Computed values

formula & symmetry & system & method & remark & charge-state +1 formation energy (EF at the VB maximum) [eV] & charge-state 0 formation energy (EF at the VB maximum) [eV] & charge-state -1 formation energy (EF at the VB maximum) [eV] & formation energy with the Fermi level at midgap [eV] \\
\hline
HZO & P21 & Al on the Zr site (Al(Zr)), ordered alloy, at the chemical-potential limit that minimizes the defect formation energy, μ_Al = -6.62 eV and μ_Zr = -9.04 eV referenced to the elements & r²SCAN with HSE06 band edges & not checked against measurements & 1.45 & 2.70 & 3.79 & 0.94 \\